First-principles data

Formula, Symmetry, System, Theory, Remark, Result
Ba₂Zr₆BCl₁₇, "I4/m, No. 87", "+2.4% biaxial strain in (110), no Poisson relaxation", DFT (PBEsol), -, mean nearest-neighbor separation 2.538 Å; shortest Zr–X distance (X in the first shell) 2.284 Å; first-shell Zr bond distance (max.) 2.714 Å
LiInCo₂O₄, "C2/m, No. 12", -, RPBE, -, ΔEf -1.1 eV atom⁻¹
GaAlNP, "P3m1, No. 156", uniaxial strain ∥ [112̄0]: +2.4%, PET-OMat-S (machine-learned potential), -, volume per atom 16 A^3/atom
LaIrPb3, I4mm, -, PET-MAD-S 1.6 (machine-learned potential), without LO-TO splitting, top zone-centre optical mode 179 1/cm
Ga4Al2SbPAs4, C2, -2% biaxial strain in the (001) plane, HSE06@PBE, -, theoretical smallest valence-to-conduction band gap at the same k-point 1.302 eV
ordered PbHf₀.₅Ti₀.₅O₃, "Pmm2, No. 25", -, LAK, doubtful: it includes the strain energy of another functional's geometry, ΔEf -2.8 eV atom⁻¹
Al₃PAs₂, "P3m1, No. 156", "biaxial ε∥ = +2.4%, (0001) plane", DFT (PBEsol), -, theoretical band gap 1.2 eV
AuIn, "Pm3̄m, No. 221", -, PBE+D3, doubtful, Fermi-surface average of vF 10.09 10⁵ m/s